DFT results

| crystal | space group | case | functional | remark | ionization energy [eV] | observed |
|---|---|---|---|---|---|---|
| ordered BiBr₀.₅I₂.₅ | Cm | 2D slab, 2-layer | r²SCAN+D4 | doubtful | 6.79 | - |
| (100) Ga₂InP₂As surface | Imm2 | d_slab = 4.0 Å | HSE06@PBE | - | 5.81 | - |
| BiSbSeTe₂ | C2/m | 2D slab, layer number N = 1 | PBE+D3 | - | 5.14 | - |
| SnO2 | P3221 | (0001) surface, 6.3 Å film | DFT (PBE) | - | 7.73 | SnO2 (P42/mnm): ionisation energy = 7.9 eV (valence band maximum relative to vacuum) |
| Si₃As₂P | - | 2D slab | hybrid DFT (HSE06) | - | 5.76 | - |
| gray tin (Sn) | - | (001) surface plane, slab thickness 10.0 Å, H-passivated | DFT (PBE) | - | 4.84 | - |
| (110) Ta₂O₅ surface | Cmmm | d_slab = 11.1 Å | DFT (PBEsol) | - | 6.55 | - |
| BN | F-43m | (110) surface, 5.1 Å film | DFT (r2SCAN) | - | 6.71 | - |